First-principles data

Zr2SnO6 (zirconium tin oxide) (P-31m) was studied in HSE06, where its double refraction at 193 nm calculated from HSE06 hybrid-functional bands equals 0.386 and its HSE06 refractive index at 193 nm equals 2.65. TiSn7O16 (titanium tin oxide) (Immm) was studied in HSE06, where its double refraction at 193 nm calculated from HSE06 hybrid-functional bands equals 0.225 and its HSE06 refractive index at 193 nm equals 2.08. KGdS2 (R-3m) was studied in HSE06, where its double refraction at 193 nm calculated from HSE06 hybrid-functional bands equals 0.190 and its HSE06 refractive index at 193 nm equals 2.27. RbNaCrO4 (rubidium sodium chromium oxide) (P31c) was studied in HSE06, where its double refraction at 193 nm calculated from HSE06 hybrid-functional bands equals 0.017 and its HSE06 refractive index at 193 nm equals 2.02. Within HSE06, LiMnVF6 (lithium manganese vanadium fluoride) (P42nm) is found to have a double refraction at 193 nm calculated from HSE06 hybrid-functional bands of 0.009 and a HSE06 refractive index at 193 nm of 1.63. Within HSE06, high-temperature clinopyroxene CrLiO6Si2 is found to have a double refraction at 193 nm calculated from HSE06 hybrid-functional bands of 0.064 and a HSE06 refractive index at 193 nm of 2.10. Within HSE06, LiSr3RuO6 (lithium strontium ruthenium oxide) (R-3c) is found to have a double refraction at 193 nm calculated from HSE06 hybrid-functional bands of 0.078 and a HSE06 refractive index at 193 nm of 2.41. Within HSE06, K2MoF5 (C2/c) is found to have a double refraction at 193 nm calculated from HSE06 hybrid-functional bands of 0.046 and a HSE06 refractive index at 193 nm of 1.54. strontium orthogermanate (Fd-3m) was studied in HSE06, where its double refraction at 193 nm calculated from HSE06 hybrid-functional bands equals 0.000 and its HSE06 refractive index at 193 nm equals 2.10. Within HSE06, double perovskite Ba2NbO6Tm is found to have a double refraction at 193 nm calculated from HSE06 hybrid-functional bands of 0.018 and a HSE06 refractive index at 193 nm of 2.31. Rb2NaCrCl6 (rubidium sodium chromium chloride) (Fm-3m) was studied in HSE06, where its double refraction at 193 nm calculated from HSE06 hybrid-functional bands equals 0.029 and its HSE06 refractive index at 193 nm equals 1.94. Ba2O6SrTe (R-3) was studied in HSE06, where its double refraction at 193 nm calculated from HSE06 hybrid-functional bands equals 0.037 and its HSE06 refractive index at 193 nm equals 2.33. Within HSE06, TiSn9O20 (titanium tin oxide) (C2/m) is found to have a double refraction at 193 nm calculated from HSE06 hybrid-functional bands of 0.215 and a HSE06 refractive index at 193 nm of 2.09. α-gallium(III) oxide (R-3c) was studied in HSE06, where its double refraction at 193 nm calculated from HSE06 hybrid-functional bands equals 0.063 and its HSE06 refractive index at 193 nm equals 2.15. Within HSE06, La2MgMnO6 (R-3) is found to have a double refraction at 193 nm calculated from HSE06 hybrid-functional bands of 0.041 and a HSE06 refractive index at 193 nm of 2.42. baddeleyite-type scandium oxyfluoride was studied in HSE06, where its double refraction at 193 nm calculated from HSE06 hybrid-functional bands equals 0.368 and its HSE06 refractive index at 193 nm equals 2.21.